crystal	space group	case	theory	remark	E_f [eV per atom]	expt.
Y₂Ni₂Ga	#71	-	MACE-MPA-0 (machine-learned potential)	-	-0.58	-
ordered Mo₀.₇₅W₀.₂₅Te₂	#6	-	rVV10	-	-0.13	-
BaCu₂Se₂	#62	-	GGA-PBEsol	-	-0.92	-
TiPt8	I4/mmm	-	GGA-PBEsol	-	-0.47	-
Cs₂HfBr₅I	#107	-	PET-OMat-S+D3(BJ) (machine-learned potential)	-	-1.91	-
Ru₃OsTe₄Se₄	#12	-	PET-MAD-S 1.6 (machine-learned potential)	-	-0.34	-
Ba₅SrZrO₈	#71	-	GGA-PBEsol	doubtful: two programs disagree under PBEsol	-2.88	-
Y5CS5	C2/m	-	r2SCAN+rVV10	doubtful: it includes the strain energy of another functional's geometry	-2.18	-
ScIrAl₂	#63	-	r²SCAN	-	-0.92	-
Rb₂KOCl	#63	-	SevenNet-l3i5 (machine-learned potential)	-	-1.38	-
SrCaSCl2	P2/m	-	rVV10	-	-2.52	-
ordered Cd₀.₂₅Hg₀.₁₂₅Zn₀.₆₂₅S	#8	-	PET-OMat-S (machine-learned potential)	-	-0.67	-
Zr₂N₂O	#12	-	r²SCAN	-	-2.41	-
ordered Hg₀.₂Zn₀.₈S₀.₂Te₀.₈	#44	-	HSE	-	-0.57	-
Mo2PtPd6	C2/m	-	TM	doubtful: it includes the strain energy of another functional's geometry	-0.10	-
Zn₅CdS₂SeTe₃	#8	-	GGA-PBEsol	-	-0.53	-
Ag₅PdAl₉	#146	-	TM	doubtful: it includes the strain energy of another functional's geometry	-0.03	-
CaAu₄Cd₂	#139	-	GGA-PBEsol	-	-0.44	-
Nb₃SnC	#63	-	vdW-DF	doubtful: it includes the strain energy of another functional's geometry	-0.30	-
Mg₂Sc₂Ag₃	#166	-	vdW-DF	doubtful: it includes the strain energy of another functional's geometry	-0.17	-
ordered MnAl₀.₇₅Ga₂.₂₅	#10	-	GGA-PBEsol	-	-0.18	-
Ti2Ni	Fd-3m	-	HSE	-	-0.29	formation enthalpy = -20 kcal/mol (298 K)
MgPdNiIn	F-43m	-	WC	doubtful: it includes the strain energy of another functional's geometry	-0.42	-
K2AlF6	P-3m1	-	HSE	doubtful: it includes the strain energy of another functional's geometry	-2.81	-
MoReS₄	#8	ultrathin sheet, 1 layer	r2SCAN+D3(BJ)	-	-0.70	-
ordered Hf₀.₅Zr₁.₅Al	#164	-	HSE	-	-0.37	-
Ta₂NbWRu₂	#65	-	r2SCAN+rVV10	doubtful: it includes the strain energy of another functional's geometry	-0.30	-
Zr₃Sb₄	#139	-	r²SCAN	-	-0.63	-
ordered La₂Y₂Sn₁.₅Ge₀.₅O	#38	-	SevenNet-0 (machine-learned potential)	-	-1.47	-
CrW₇B₈	#5	-	SevenNet-0 (machine-learned potential)	-	-0.48	-
TiPdSi	Pnma	-	r²SCAN	-	-0.88	-
Rb₂PdSSe	#44	-	r²SCAN	-	-1.06	-